| compound | symmetry | theory | atomic volume [Å³/atom] |
|---|---|---|---|
| Al2AsP | No. 156 | DFT (PBEsol) | 22 |
| SnGe7 | No. 38 | PET-MAD-S 1.6 (machine-learned potential) | 25 |